| Crystal | Symmetry | Case | Functional | Remark | Maximum zone-center phonon frequency (no LO-TO splitting) [cm⁻¹] |
|---|---|---|---|---|---|
| C4H6I2N2Zn | #63 | at 2 GPa | rVV10 | without LO-TO splitting | 3092 |
| ZnSnSe | #160 | - | SevenNet-0 (machine-learned potential) | doubtful: it relaxed to a cell whose proportions differ from the given one's by over 8%; without LO-TO splitting | 219 |
| AsSCl | P-1 | - | rVV10 | without LO-TO splitting | 341 |
| Zr2Sn | P63/mmc | - | MACE-MPA-0 (machine-learned potential) | without LO-TO splitting | 207 |
| NiCu7 | #139 | - | PBEsol | without LO-TO splitting | 269 |
| C2H2N6O4 | #14 | at 6 GPa | rVV10 | without LO-TO splitting | 3136 |
| gamma-Cu9In4 | - | at 7.5 GPa | PBEsol | without LO-TO splitting | 260 |
| NbMo | #221 | - | r²SCAN | without LO-TO splitting | 256 |
| SrPt2AlGe | #129 | - | PBEsol | without LO-TO splitting | 294 |
| CdBe4S2Se3 | #119 | - | PBEsol | without LO-TO splitting | 602 |
| VFeCoGe | #99 | - | PBEsol | without LO-TO splitting | 317 |
| Zr3NiGe2Si2 | #25 | - | MACE-MPA-0 (machine-learned potential) | without LO-TO splitting | 294 |
| Hf2AlO5 | Cmcm | - | MACE-MPA-0 (machine-learned potential) | without LO-TO splitting | 653 |
| InGaAlSb3 | #8 | uniaxial strain ∥ [001]: -3% | SevenNet-0 (machine-learned potential) | without LO-TO splitting | 282 |
| GePb3 | #59 | - | MACE-MPA-0 (machine-learned potential) | without LO-TO splitting | 162 |
| YRu2GeP | #107 | - | HSE06 | without LO-TO splitting | 389 |
| Ti2Mn2Co2AlGe | #115 | - | PET-OMat-S (machine-learned potential) | without LO-TO splitting | 366 |
| Rh5Ni | #164 | - | PBEsol | without LO-TO splitting | 271 |
| CdPb4Te2Se3 | Cm | - | PET-OMat-S (machine-learned potential) | without LO-TO splitting | 133 |
| Ga3Se3S | #166 | - | LDA | without LO-TO splitting | 300 |
| Pb2CdZnSe4 | #6 | - | PET-MAD-S 1.6 (machine-learned potential) | without LO-TO splitting | 200 |
| Pb6Se5Te | #164 | - | PET-OMAD-S (machine-learned potential) | without LO-TO splitting | 145 |
| W3CP | Cmcm | - | SevenNet-l3i5 (machine-learned potential) | doubtful: it relaxed to a cell whose proportions differ from the given one's by over 8%; without LO-TO splitting | 570 |
| C10H2CuF12O4 | #2 | - | optPBE-vdW | without LO-TO splitting | 3181 |
| Cd3SSeTe | #44 | - | Stillinger-Weber (force field) | without LO-TO splitting | 363 |
| Pd2AgCu2In | #156 | - | SevenNet-0 (machine-learned potential) | without LO-TO splitting | 181 |
| CoIrSi4 | #123 | - | r²SCAN | without LO-TO splitting | 422 |
| Ca2AuZn2 | #71 | - | PET-OMat-S (machine-learned potential) | without LO-TO splitting | 194 |
| MoMnFeZn | #216 | - | PET-OMat-S (machine-learned potential) | without LO-TO splitting | 250 |
| PbCuSeF | #129 | - | PET-MAD-S 1.6 (machine-learned potential) | without LO-TO splitting | 246 |
| BaLi2GeSSe3 | #1 | - | SevenNet-l3i5+D3(BJ) (machine-learned potential) | without LO-TO splitting | 363 |
| Hf4Mn2Fe3Co3 | #166 | - | MACE-MPA-0 (machine-learned potential) | without LO-TO splitting | 308 |